DFT results

InGaAs2, recoiling As atom, CuAu-ordered zinc blende structure, bonded to 2 Ga and 2 In, 144-atom cell at 0 K, kicked about 3° off [1-11], 5° from pointing at a bonded neighbour, on a line that passes 0.2 Å from the Ga atom 2.5 Å ahead, one trajectory after a recoil of 9.95 eV | RPBE on r²SCAN geometries (remark: not checked against measurements) | max. PE over trajectory frames (perfect lattice taken as zero): 6.89 eV
WS2, recoiling S atom, 2H polytype, bonded to 3 W, 150-atom cell at 0 K, at r2SCAN+rVV10's lattice, kicked along [-0.11 -0.89 1 -0.55], 104° from pointing at a bonded neighbour, on a line that passes 1.1 Å from the S atom 4.7 Å ahead, one trajectory after a recoil of 15.7 eV | HSE06 on r²SCAN geometries (remark: not checked against measurements) | max. PE over trajectory frames (perfect lattice taken as zero): 12.90 eV
WSe2, recoiling W atom, 2H polytype, bonded to 6 Se, 150-atom cell at 0 K, at r2SCAN+rVV10's lattice, kicked along [-1 0.52 0.48 0.11], 36° from pointing at a bonded neighbour, on a line that passes 0.9 Å from the W atom 3.2 Å ahead, one trajectory after a recoil of 51.4 eV | r²SCAN molecular dynamics | excess potential energy over the defect-free crystal at t = 93.1 fs: 30.02 eV | excess potential energy over the defect-free crystal at t = 145.42 fs: 37.48 eV | excess potential energy over the defect-free crystal at t = 210.86 fs: 37.26 eV | excess potential energy over the defect-free crystal at t = 317.23 fs: 36.08 eV | excess potential energy over the defect-free crystal at t = 469.17 fs: 28.64 eV | excess potential energy over the defect-free crystal at t = 703.79 fs: 27.86 eV
BN, lattice B atom given an initial recoil energy, hexagonal BN structure, bonded to 3 N, 192-atom cell at 0 K, at r2SCAN+rVV10's lattice, kicked about 3° off [0001], 88° from pointing at a bonded neighbour, on a line that passes 0.2 Å from the N atom 3.2 Å ahead, one trajectory after a recoil of 39.1 eV | r²SCAN molecular dynamics | excess potential energy over the defect-free crystal at t = 256.57 fs: 17.40 eV | excess potential energy over the defect-free crystal at t = 385.86 fs: 13.92 eV
GaN in P6<sub>3</sub>mc, lattice Ga atom given an initial recoil energy, WZ, PKA coordinated by 4 N, 192 atoms, 0 K, [0.91 -0.22 -0.69 -1] recoil, 48° to a PKA→bonded neighbor vector, impact parameter b = 0.9 Å for N 4.5 Å downrange, single run, E<sub>PKA</sub> = 29.7 eV | r²SCAN molecular dynamics | excess potential energy over the defect-free crystal at t = 652.6 fs: 15.46 eV
InP in F-43m, lattice In atom given an initial recoil energy, E<sub>PKA</sub> = 17.2 eV, one run, T = 0 K, 144 atoms, CN = 4 (P), initial velocity along [-1 -0.72 0.65], 11° off the PKA→bonded neighbor vector, impact parameter b = 0.5 Å to P 2.5 Å ahead | HSE06 on r²SCAN geometries (remark: not checked against measurements) | max. PE over trajectory frames (perfect lattice taken as zero): 14.30 eV
HfO<sub>2</sub>, lattice Hf atom given an initial recoil energy, monoclinic P2_1/c baddeleyite structure with a < b < c and β = 99°, CN = 7 (O), 192-atom cell, 0 K, knock-on about 3° from the direction straight at one bonded neighbour, 3° off aiming at a bonded neighbour, 112° to [001], line of flight 0.2 Å from the O atom 2.0 Å in front, one MD trajectory after a 51.4 eV recoil | r²SCAN molecular dynamics | excess potential energy over the defect-free crystal at t = 8.86 fs: 6.92 eV | excess potential energy over the defect-free crystal at t = 13.08 fs: 9.71 eV | excess potential energy over the defect-free crystal at t = 18.78 fs: 17.39 eV | excess potential energy over the defect-free crystal at t = 27.5 fs: 21.79 eV | excess potential energy over the defect-free crystal at t = 41.27 fs: 22.28 eV | excess potential energy over the defect-free crystal at t = 62.6 fs: 28.14 eV